First-principles data

an optimally tuned hybrid with spin-orbit coupling run on Ca2Nb2O7 (space group Fd-3m) finished: theoretical band gap = 3.7 eV; vs measured: Ca2Nb2O7 (phase not stated): band gap 4.3 eV (powder)